Calculations on a Ga atom (bonded to 4 O at 1.82 to 1.84 Å) in non-crystalline InGaZnO4 (defect-free, quenched sample 7) with r²SCAN with semicore states (remark: such values missed their lab check; a learned potential made the glass) yield a quadrupole coupling C_Q of ⁷¹Ga of -5.6 MHz. Calculations on an I atom (bonded to Hf; one of 4 alike) of intact adsorbed HfI4 on amorphous SiO2 surface at a coverage of 4.1 Si-CH3 groups per nm² (coverage 0.69 per nm²) with PBEsol ΔSCF on r²SCAN+rVV10 geometries (remark: its lab check passed, but had no case like this; one small patch, and a learned potential made the glass; at best metastable, as a reacted form is lower) yield a core-level I 3d5/2 binding energy (from the vacuum level of the adsorbate-free surface, calibrated to one measured line) of 623.83 eV.